When IrF6 + CH3SH → Ir(CH3S)F5 + HF (gas-phase protonolysis) is calculated with ωB97X-D3(BJ), the H-F distance (new bond in the second product) is 0.93 Å and the H-F Mayer bond order (new bond in the second product) is 0.97.

We ran ωB97X-D3(BJ) on the exit-channel complex of the protolysis GaHF2(g) + H2(g) → GaH2F(g) + HF(g) (singlet state) and found that its H-F distance (bond that the reaction forms) is 0.98 Å and its H-F Mayer bond order (bond that the reaction forms) is 0.81.